Computed values

| formula | space group | system | method | remark | result |
|---|---|---|---|---|---|
| HfSiO4 | I41/amd | Nb on Hf's site, with the pure elements as reservoirs | rev-vdW-DF2 with HSE06 band edges | not checked against measurements | formation energy with Fermi level in mid gap 3.29 eV; most stable charge with Fermi level in mid gap 1 e |
| wurtzite BeO | - | As atom occupying a Be lattice site, μi = μi(pure element) for every species | r2SCAN with HSE06 band edges | not checked against measurements | formation energy with Fermi level in mid gap 10.19 eV; most stable charge with Fermi level in mid gap 1 e |
| zinc blende Ge0.5Si0.5 | - | K interstitial defect, μi = μi(pure element) for every species | HSE | a lower state may be missing; not checked against measurements | formation energy with Fermi level in mid gap 3.97 eV; most stable charge with Fermi level in mid gap 1 e; formation energy with Fermi level at valence band top (charge +1) 3.43 eV |
| sinoite (Si2ON2) | - | H interstitial defect, μi = μi(pure element) for every species | HSE | a lower state may be missing; not checked against measurements | formation energy with Fermi level in mid gap 1.44 eV; most stable charge with Fermi level in mid gap 1 e; formation energy with Fermi level at valence band top (charge +1) -1.86 eV; formation energy with Fermi level at valence band top (charge -1) 5.76 eV |
| zinc blende ZnSe | - | Ru atom occupying a Zn lattice site, μi = μi(pure element) for every species | r2SCAN with HSE06 band edges | not checked against measurements | formation energy with Fermi level in mid gap 3.38 eV; most stable charge with Fermi level in mid gap 0.00 e |
| zinc blende InAs | No. 216 | B atom occupying an In lattice site, μi = μi(pure element) for every species | rev-vdW-DF2 with HSE06 band edges | not checked against measurements | formation energy with Fermi level in mid gap 1.45 eV; most stable charge with Fermi level in mid gap 0.00 e |
| zinc-blende GaAs | F-43m | interstitial Na, with the pure elements as reservoirs | rev-vdW-DF2 with HSE06 band edges | a lower state may be missing; not checked against measurements | formation energy with Fermi level in mid gap 0.77 eV; most stable charge with Fermi level in mid gap 1 e |
| tetragonal HfO2 | No. 137 | Na interstitial defect, μi = μi(pure element) for every species | rev-vdW-DF2 with HSE06 band edges | a lower state may be missing; not checked against measurements | formation energy with Fermi level in mid gap 1.89 eV; most stable charge with Fermi level in mid gap 1 e |
| FeSi-type RuSi | No. 198 | Ti interstitial defect, μi = μi(pure element) for every species | HSE | an unsure finite-size correction; a lower state may be missing; the guest may have taken a host atom's site; a hybrid suits this metal reservoir poorly; not checked against measurements | formation energy with Fermi level in mid gap 5.01 eV; most stable charge with Fermi level in mid gap 2 e; formation energy with Fermi level at valence band top (charge +2) 4.26 eV |
| alpha-Ga2O3 | No. 167 | Cr atom occupying a Ga lattice site, μi = μi(pure element) for every species | rev-vdW-DF2 with HSE06 band edges | not checked against measurements | formation energy with Fermi level in mid gap -0.33 eV; most stable charge with Fermi level in mid gap 1 e |
| tetragonal ordered Ge0.25Si0.75 | No. 115 | Bi atom occupying a Si lattice site, at the 2g position of the ordered alloy, a site surrounded by 2 Si and 2 Ge atoms at 2.38 Å on average, with chemical potentials set to their elemental values | rev-vdW-DF2 with HSE06 band edges | not checked against measurements | formation energy with Fermi level in mid gap 1.38 eV; most stable charge with Fermi level in mid gap 1 e |
| 4H-SiC | - | Zn atom occupying a C lattice site, Wyckoff site 2b, CN = 4 (Si), d_avg = 1.88 Å, elemental reservoirs | rev-vdW-DF2 with HSE06 band edges | not checked against measurements | formation energy with Fermi level in mid gap 7.10 eV; most stable charge with Fermi level in mid gap 1 e |